GGA-PBEsol gives orthorhombic cobalt palladium silicide (CoPd₃Si₈) in Pmmm, orthorhombic a heat of formation of -0.37 eV atom⁻¹. GGA-PBE predicts that rhombohedral Sn₃SiGe₃C in R3m, rhombohedral has a heat of formation of 0.35 eV atom⁻¹.